Calculated properties

crystal & symmetry & functional & electron mass (in the ab plane) [m_e] & electron mass (along c) [m_e] \\
\hline
Cs₃SrCu₂Br₉ & #164 & r2SCAN+rVV10 & 0.87 & 10 \\